Computed values

crystal; system; theory; remark; result
diamond(110) surface, elsewhere covered by H; "reaction SiH3* → SiH2* + H* (decomposition of an adsorbed fragment; the group's H moves to a surface C atom that is bonded to its site) at two bonded surface atoms (C-SiH3 and bare C), 1.07 nm² cell"; r²SCAN+rVV10; "its k-points omit Γ, so the gap may be too wide; the reference surface relaxed to a lower form"; "calculated thin-slab Eg including surface states prior to reaction 2.21 eV; calculated band gap of the thin slab at the transition state (surface states included) 1.62 eV; calculated band gap Eg of the thin slab with its surface states in the product-adsorbed configuration 2.02 eV"
biaxially strained H-passivated Si(001)-2×1 (ε = +1.5%); neutral Sb atom on Si's site, 2.44 nm² cell; HSE06-D3(BJ)//r²SCAN+rVV10; "its electronic state is in doubt; its k-points omit Γ, so the gap may be too wide"; "calculated slab gap incl. surface states, Sb in the outermost atomic layer 0.13 eV; vacuum-aligned HOMO energy of the slab with Sb in the top atomic layer -3.47 eV; lowest empty level of the slab with Sb in the surface atomic layer, with respect to the vacuum level -3.35 eV; calculated gap of the thin slab with its surface states with Sb in the second atomic layer 0.13 eV; highest occupied level of the slab with Sb in the second atomic layer, relative to vacuum -3.59 eV; lowest unoccupied state of the slab with Sb in the second layer from the surface, relative to E_vac -3.46 eV"
Si-H/NH-terminated β-Si3N4(0001) at 6.0 and 6.0 nm⁻² respectively; etch step (*N)2(*NH)SiH + H2O(g) → (*N)2SiH(OH)···*NH2 (H2O adding across the Si-N back bond (to *NH)), 1.50 nm² cell; HSE06-D3(BJ)//r²SCAN+rVV10; -; "calculated Eg of the thin slab before reaction, surface states included 4.91 eV; vacuum-aligned HOMO level of the starting slab -5.74 eV; lowest unoccupied orbital energy of the initial slab on the absolute vacuum scale -0.83 eV; calculated thin-slab band gap including surface states at the transition state 4.99 eV; calculated energy gap Eg of the thin slab with its surface states after reaction, before product desorption 4.96 eV"
low-cristobalite SiO2(101) with 4.9 NH2 per square nanometre; etch step (*O)3Si(NH2) + HCl(g) → (*O)3SiCl + NH3(g) (HCl replacing NH2), 1.63 nm² cell; HSE06-D3(BJ)//r²SCAN+rVV10; "the saddle covers only a later part of the step; the surface is metastable, as it has a lower form"; calculated thin-slab band gap including surface states at the transition state 5.41 eV
hydroxylated monoclinic ZrO2(-111), with 4.5 bridging OH per nm²; reaction O-H* + Zr(OtBu)4 → O-Zr(OtBu)3* + tBuOH (first ligand exchange), 1.33 nm² cell; HSE06-D3(BJ)//r²SCAN+rVV10; -; "calculated thin-slab Eg including surface states prior to reaction 5.54 eV; vacuum-referenced highest occupied level of the unreacted slab -7.23 eV; position of the initial slab's lowest empty electronic state relative to E_vac -1.69 eV; calculated band gap of the thin slab at the transition state (surface states included) 5.41 eV; calculated HOMO–LUMO gap of the thin slab after reaction (including surface states, any gaseous by-product removed) 5.47 eV; E_HOMO − E_vac of the slab after the reaction step with any gaseous product removed -6.39 eV"
hydroxylated m-HfO2(-111) slab carrying 2.3 terminal OH and 2.3 bridging OH groups per square nanometre; reaction O-H* + GeF4 → O-GeF3* + HF (first ligand exchange), 1.31 nm² cell; HSE06-D3(BJ)//r²SCAN+rVV10; -; "calculated thin-slab Eg including surface states prior to reaction 5.93 eV; vacuum-referenced highest occupied level of the unreacted slab -7.75 eV; position of the initial slab's lowest empty electronic state relative to E_vac -1.82 eV; calculated band gap of the thin slab at the transition state (surface states included) 5.90 eV; calculated HOMO–LUMO gap of the thin slab after reaction (including surface states, any gaseous by-product removed) 5.93 eV; E_HOMO − E_vac of the slab after the reaction step with any gaseous product removed -8.37 eV"
(2×1) Ge(100) with one hydrogen atom chemisorbed on each atom of the surface dimers; "etch step (*Ge)2GeF2 + HF(g) + NH3(g) → (*Ge)GeF3 + *GeH + NH3(g) (HF breaking the Ge-Ge back bond, with NH3 as the proton's relay; once the site has reacted with 1 HF), 1.28 nm² cell"; r²SCAN+rVV10; its k-points omit Γ, so the gap may be too wide; "calculated Eg of the thin slab before reaction, surface states included 1.47 eV; calculated HOMO–LUMO gap of the thin slab after the step (including surface states, any gaseous product removed) 1.48 eV"
clean InP(001)-2×4 with mixed dimers; reaction InCl(g) → InCl* (adsorption of a growth species), 2.77 nm² cell; HSE06-D3(BJ)//r²SCAN+rVV10; its k-points omit Γ, so the gap may be too wide; "calculated gap between the slab's highest occupied and lowest unoccupied levels, surface states included, before adsorption 1.68 eV; top of the occupied states of the slab before adsorption, relative to vacuum -4.76 eV; lowest unoccupied level of the slab before adsorption, relative to vacuum -3.08 eV; calculated Eg (slab + adsorbed molecule) 1.51 eV; post-adsorption slab HOMO vs. E_vac -4.88 eV; LUMO of the slab with the adsorbed molecule vs. vacuum -3.37 eV"
clean Si(001)-2×1 apart from a top layer of Ge; "reaction CH2* → CH* + H* (decomposition of an adsorbed fragment; the group's H moves to a surface Ge atom that is three or more bonds from its site) bridging neighbouring atoms of two dimers in one row (Ge and Ge), 2.36 nm² cell"; HSE06-D3(BJ)//r²SCAN+rVV10; "a state with two lone dangling bonds may have a lower, spin-polarized form; its k-points omit Γ, so the gap may be too wide; the surface rearranged as it relaxed"; calculated band gap Eg of the thin slab with its surface states in the product-adsorbed configuration 0.99 eV
AlN(11-20) (clean surface); neutral S atom on N's site, 1.07 nm² cell; HSE06-D3(BJ)//r²SCAN+rVV10; "its k-points omit Γ, so the gap may be too wide; the reference has a trapped carrier, so it depends on that one's depth"; "calculated slab gap incl. surface states, S in the outermost atomic layer 1.50 eV; vacuum-aligned HOMO energy of the slab with S in the top atomic layer -3.74 eV; lowest empty level of the slab with S in the surface atomic layer, with respect to the vacuum level -2.24 eV; calculated gap of the thin slab with its surface states with S in the second atomic layer 2.05 eV; highest occupied level of the slab with S in the second atomic layer, relative to vacuum -4.28 eV; lowest unoccupied state of the slab with S in the second layer from the surface, relative to E_vac -2.23 eV"
H-covered Si(001)-2×1, strained by −1.5% in its plane; neutral In atom on Si's site, 2.29 nm² cell; HSE06-D3(BJ)//r²SCAN+rVV10; "its electronic state is in doubt; its k-points omit Γ, so the gap may be too wide"; "calculated thin-slab energy gap incl. surface states, In in 6th layer 0.37 eV; highest occupied level of the slab (with In in the sixth atomic layer, relative to vacuum) -5.10 eV; lowest unoccupied level of the slab (with In in the sixth atomic layer, relative to vacuum) -4.73 eV; calculated gap of the thin slab with its surface states (with In in the ninth atomic layer) 0.29 eV; highest occupied level of the slab (with In in the ninth atomic layer, relative to vacuum) -5.05 eV; lowest unoccupied level of the slab (with In in the ninth atomic layer, relative to vacuum) -4.76 eV"
monolayer WS2; etch step F2(g) → 2 F (together on 1 S) (F2 breaking its F-F bond), 1.39 nm² cell; HSE06-D3(BJ)//r²SCAN+rVV10; its k-points omit Γ, so the gap may be too wide; "calculated Eg of the thin slab before reaction, surface states included 2.49 eV; vacuum-aligned HOMO level of the starting slab -6.18 eV; lowest unoccupied orbital energy of the initial slab on the absolute vacuum scale -3.69 eV; calculated energy gap Eg of the thin slab with its surface states after reaction, before product desorption 2.16 eV"
(2×1) Si(100) with one hydrogen atom chemisorbed on each atom of the surface dimers; "etch step (*Si)2(*SiH)SiH + H2O2(g) → (*Si)(*SiH)SiH(OH) + *Si(OH) (H2O2 breaking the Si-Si back bond; doped with As; As in place of a subsurface Si, two bonds from the site), 1.18 nm² cell"; HSE06-D3(BJ)//r²SCAN+rVV10; "for very heavy doping, and the dopant's effect is uncertain by about 0.1 eV; its electronic state is in doubt; its k-points omit Γ, so the gap may be too wide; other bonds change too"; "calculated HOMO–LUMO gap of the thin slab after the step (including surface states, any gaseous product removed) 0.22 eV; vacuum-referenced energy of the slab's highest occupied state after reaction and desorption of any volatile product -3.22 eV; slab LUMO energy vs. vacuum after reaction, with any gas-phase product removed -3.00 eV"